With r2SCAN ΔSCF on r2SCAN+rVV10 geometries, we obtain for a surface Hf atom (bonded to 5 O, and to O of the adsorbate; 1.1 Å below the adsorbate-free surface's top heavy atom; one of 2 alike) beside intact adsorbed RuO4 on pristine monoclinic HfO2(001) (coverage = 0.95/nm2) (remark: its lab check passed, but had no case like this; the surface is metastable, as it has a lower form; its calibration, in a metal, may not carry over; a bond of the surface opens; less sure for a transition metal in a compound) a core-level Hf 4f7/2 binding energy (from the vacuum level of the adsorbate-free surface, calibrated to one measured line) of 22.09 eV.